DFT results

| compound | theory | remark | grain boundary energy (γ$_{gb}$) [J m-2] |
|---|---|---|---|
| the asymmetric 70.5° tilt grain boundary about [110], (0 0 1)/(-2 2 1) in bcc Mo | r²SCAN | not checked against measurements | 1.42 |